Formula, Symmetry, System, Functional, Calculated VBM–CBM gap [eV]
Ti₂ZrHfO₈, P2, -, HSE06, 4.30
Sn2Pt2S7Se, Cm, "sheet, 1 layer", optB88-vdW, 1.61
CrMoSi₂, P2₁, -, PBEsol, 0.00
TiGeSi, Fdd2, "(010) surface plane, 6.5 Å slab", PBE, 0.00
WNi, -, "(110) slab, film thickness ~9 Å", r2SCAN, 0.00
HfZr2SnS8, Cm, "sheet, 1 layer", LDA, 0.78
KNaBiNbO6, F-43m, -, HSE06@PBE, 2.43
AlGa₂SbAs₂, Imm2, -, PBE+rVV10L, 0.42